DFT results

At the r²SCAN on r²SCAN+rVV10 geometries level, reacted HF (split into F (on Hf) and H (on O)) on amorphous HfO$_{2}$ surface at a coverage of 6.7 F atoms per nm² (at a coverage of 0.84/nm²) (remark: one small patch, and a learned potential made the glass; the surface is metastable, as it has a lower form; other products may be lower) shows a ΔE$_{vac}$ (adsorbate-covered minus adsorbate-free surface) of 0.24 eV.